First-principles data

bilayer of GaSe-type GaInS2 (S-Ga-In-S from the bottom) midway between AbbA BaaB and AbbA CbbC stacking, atomic planes listed from the bottom, A/B/C for anions and a/b/c for cations by rev-vdW-DF2 (remark: not checked against measurements) -> relative stacking energy (reference: AbbA BaaB) 14.37 meV per unit cell, perpendicular distance between facing atomic planes of neighbouring layers 3.154 Å, electrostatic potential offset between vacuum plateaus (top minus bottom) -633.5 mV